## SiGe in P3m1, No. 156
LDA results
theoretical electronic band gap: 0.40 eV
measured: Si0.5Ge0.5 (alloy, amorphous): optical gap = 1.45 eV (film, hydrogenated a-Si,Ge:H, about 50 at.% Ge, glow discharge, Tauc plot)

## ZrTi2SnTe8 in P2, No. 3
HSE06+D3(BJ) results
theoretical electronic band gap: 0.00 eV

## V2Sn3Se10 in C2/m, No. 12
HSEsol results
theoretical electronic band gap: 0.00 eV

## W3S2Se2Te2 in P3m1, No. 156, (0001) plane strained biaxially by -3%
HSE12s results
theoretical electronic band gap: 0.17 eV